Computed values

Task: estimate the transition-state theory on r2SCAN+rVV10 result for the reaction O-W(NtBu)2(NMe2)* + NH3 → O-W(NtBu)2(NH2)* + HNMe2 (co-reactant's ligand exchange; following O-H* + W(NtBu)2(NMe2)2 → O-W(NtBu)2(NMe2)* + HNMe2; the grafted W is bonded to one O of the surface) on α-cristobalite SiO2(101) with 4.9 single silanols per nm² (1.63 nm² cell) (remark: this method missed its lab check on barriers; a higher saddle may lie on the way; the products lie above the transition state).
Answer: log10 reaction rate (s⁻¹ per free site, from the gas, 1 Torr, 100 °C) -1.7, log10 reaction rate (s⁻¹ per free site, from the gas, 1 Torr, 200 °C) -1.1, log10 reaction rate (s⁻¹ per free site, from the gas, 1 Torr, 300 °C) -0.7, log10 reaction rate (s⁻¹ per free site, from the gas, 1 Torr, 400 °C) -0.4, log10 of the rate constant (s⁻¹) for reaction from the adsorbed state at 100 °C 0.0 and log10 of the rate constant (s⁻¹) for reaction from the adsorbed state at 200 °C 2.3

Q: What does PBE0-D3(BJ)/SMD//B3LYP-D4 with 12 explicit outer waters give for the aqueous reaction [Bi(SO4)(H2O)6]+ + H2O ⇄ [Bi(SO4)(OH)(H2O)6] + H+ (ligand, in any protonation state: sulfate) (remark: the same calculation in ωB97M-V/SMD missed its lab check; the method's mean absolute error on like measurements is 2.2 log units)?
A: The pK_a at 25 °C is 2.8.

Task: estimate the DFT-r2SCAN result for a single interstitial Mg atom in a-Ti35Al15N50 (inserted into the largest voids, then relaxed, average over sites) (remark: a learned potential made the glass).
Answer: Bader charge of Mg at the saddle point of the lowest-barrier hop 1.67 e, QTAIM atomic volume of Mg at the saddle point of the hop with the smallest migration barrier 5.3 Å^3, magnetic moment on Mg at the transition state for the lowest-energy-barrier hop 0 Bohr magnetons and nearest-neighbor distance of Mg at the saddle point of the lowest-barrier hop 2.02 Å

Q: What does HSE06 on r2SCAN geometries give for an O atom (bonded to 2 In and 1 Ga; 3.00 Å from the defect) at interstitial H (charge -1; as a hydroxyl; nearest metals In at 2.6 Å, Zn at 2.6 Å, In at 2.7 Å, Ga at 2.8 Å and Ga at 3.0 Å) in In-Ga-Zn oxide (amorphous, 3:2:1 metal atomic ratio) (remark: such values missed their lab check; a learned potential made the glass; it may ionize in a larger cell; metals trap two of the electrons, and in HSE06 such forms are almost never as stable as charge +1; the sign means little, as η is near 1)?
A: The ¹⁷O quadrupole coupling C_Q (eQV_zz/h) is 5.41 MHz.

Q: What does DFT (LDA) give for polar orthorhombic (Pca21) HfO2 with Mg on 6.25% of the cation sites and Nb on 12.5% of the cation sites (stress-free, one quasi-random Hf26Nb4Mg2O64 cell, uniform polarization reversal with oxygen crossing the cation planes, through Pbcm) (remark: the same calculation in r2SCAN+rVV10 missed its lab check; real films switch at far lower fields)?
A: The intrinsic switching field from the maximum slope of the energy path, forward is 17.2 MV/cm and the intrinsic coercive field from the maximum slope of the switching path, backward is 17.9 MV/cm.

Q: What does r2SCAN with half a core hole give for an O atom (neighbours Ga at 1.81 Å (which has 4 O), Zn at 1.88 Å (3 O), Zn at 1.96 Å (4 O)) in amorphous oxide of Ga and Zn in the atomic ratio 5:1 (no defects, quench #6, broadening = 1 eV, energy calibrated to expt. ZnO peak) (remark: not checked against measurements; a learned potential made the glass)?
A: The cross section at the 1st of 4 maxima in the O K-edge NEXAFS spectrum is 0.80 Mb, the σ_abs at O K-edge peak 2 of 4 is 1.18 Mb, the O K-edge XAS peak height (absolute cross section, 3rd of 4 peaks) is 0.89 Mb and the photoabsorption cross-section σ at O K-edge peak 4 of 4 is 0.46 Mb.

Task: estimate the RPBE result for N diffusion along the coincidence interface of Cu(111) with Ti(0001) (matched at 4:3 surface cells, rotated by 30°, Ti strained by -0.6% and -0.6%) (remark: the same calculation in r2SCAN missed its lab check; an idealized interface; the defect probably lies lower away from the interface).
Answer: ΔE(N_i) relative to the most stable N state there 0.00 eV

Task: estimate the r2SCAN ΔSCF on HSE06 geometries result for a Si atom (bonded to 3 Si at 2.32 to 2.36 Å and 1 Ge at 2.39 Å; 3.8 Å from the defect's centre; 7.8 Å into the Si0.75Ge0.25 from the interface) at a Ge vacancy (charge -1; spin moment 1 μB; 7.7 Å into the Si0.75Ge0.25 from the interface) in a stack of SiO2 on Si0.75Ge0.25(001) pseudomorphic to Si (remark: atoms' shifts narrowly missed their lab check; one small model of the interface; the alloy is an ordered stand-in; the mean of any spin-split line; the frozen core made Si's shifts 12% too large in test molecules).
Answer: XPS binding-energy shift of Si 2p from the same atom's defect-free value -0.55 eV

Q: What does r2SCAN + Kubo-Greenwood on PBEsol geometries give for random vacancies on the Co sublattice of orthorhombic cobalt silicide (Co2Si) (Pnma) (Mott two-current model, 6.2 in every 100 lattice sites, equivalent to 9% of Co sites, spins initialized ferromagnetically, lattice vibrations neglected, direction-averaged) (remark: may be somewhat high, as the method gives the perfect crystal a resistivity too; spin mixing could raise it; unreliable and perhaps mostly an artifact, as the method gives even the perfect crystal a sizable resistivity; the host has few or slow carriers, so it may be off severalfold; any ferromagnetism of this host is weak, and may not be real; this functional tends to overestimate metals' moments)?
A: The ρ_res is 114 μΩ-cm and the residual electrical resistivity normalized by defect concentration is 18 μΩ cm per % of sites.

Task: estimate the DD-r2SCAN result for an Ag substitutional on Sn (Ag_Sn) in tetragonal rutile O2Sn (net magnetization 1 μB (q = 0), 2 μB (q = -1)) (remark: from an extrapolated curve; such barriers missed their lab check, and real ones can be far lower).
Answer: Eb,p (classical, CC diagram, q = -1 before capture) 0.35 eV

Q: What does ωB97M-V//ωB97X-D3(BJ) give for the gas-phase dissociation Ti(NMe2)3(O2CH)⁺ → Ti(NMe2)2(O2CH)⁺ + NMe2 (remark: not checked against measurements)?
A: The dissociation energy at 0 K is 1.97 eV.

Q: What does PBE0-D3(BJ)/SMD//B3LYP-D4 give for the aqueous cleavage of the Si-N bond of Si(NH2)3-N(SiH3)2 (a cluster model of silicon nitride) by HF with H3PO4 (3 further explicit waters, etchant at 1 mol/L, its parts already together, associative path) (remark: this method missed its lab check; in ωB97M-V/SMD it lies below a neighboring minimum, so is no barrier from that side)?
A: The Gibbs free energy of TS6 relative to the free reactants at 25 °C (H transfer) is -72.3 kJ/mol.

Task: estimate the DFT-r2SCAN result for cubic Ag (Fm-3m) (stretched along [100], otherwise unconstrained).
Answer: length of the most stretched Ag–Ag bond at 0% tensile strain 2.903 Å, length of the most stretched Ag–Ag bond at 1% tensile strain 2.912 Å, length of the most stretched Ag–Ag bond at 2.5% tensile strain 2.925 Å, length of the most stretched Ag–Ag bond at 5% tensile strain 2.950 Å, length of the most stretched Ag–Ag bond at 7.5% tensile strain 2.977 Å and length of the most stretched Ag–Ag bond at 10% tensile strain 3.006 Å

Task: estimate the DFT-r2SCAN result for Y at the coincidence interface of Cu(111) with Al-terminated α-Al2O3(0001) (substituting for Cu on the interface plane, one solute atom per 0.72 nm², matched at 13:4 surface cells, rotated by 13.9°, Al2O3 strained by -4.2% and -4.2%) (remark: not checked against measurements; an idealized interface, with no sites tried inside the Al2O3; the cell's two interfaces act on each other across the thin layer; an atom of the other material was displaced; the solute relaxes over 1 Å off that site).
Answer: solute segregation energy, referenced to a substitutional site in bulk Cu (negative values favour segregation) -3.76 eV

Task: estimate the HSE06 ΔSCF result for a Hf atom (bonded to 7 O at 2.03 to 2.57 Å; 3.7 Å from the defect's centre; 1.0 Å into the orthorhombic Hf0.5Zr0.5O2 from the interface) at an O vacancy with added 2 H (charge +4; 0.7 Å into the amorphous SiO2 from the interface) in a stack of orthorhombic Hf0.5Zr0.5O2(100) on amorphous SiO2 (remark: atoms' shifts narrowly missed their lab check; one small model of the interface; the alloy is an ordered stand-in; the passivant doesn't stay bonded at the defect; the frozen core made Hf's shifts 21% too large in test molecules).
Answer: ΔBE Hf 4f vs. the mean reference line in pristine orthorhombic Hf0.5Zr0.5O2 1.74 eV

Q: What does DFT-r2SCAN give for an O atom (bonded to 3 In and 1 Zn; 3.87 Å from the defect) at an O vacancy holding one H (charge -1; as H on metal; the missing O was bonded to 3 In and 1 Zn; nearest metals In at 1.8 Å, In at 2.2 Å, Zn at 2.2 Å, In at 2.3 Å and Zn at 3.7 Å) in In-Ga-Zn oxide (amorphous, 2:1:2 metal atomic ratio) (remark: such values missed their lab check; a learned potential made the glass; it may ionize in a larger cell; metals trap two of the electrons, and in HSE06 such forms are almost never as stable as charge +1; the sign means little, as η is near 1)?
A: The ¹⁷O quadrupole coupling C_Q (eQV_zz/h) is -2.06 MHz and the ηQ is 0.99.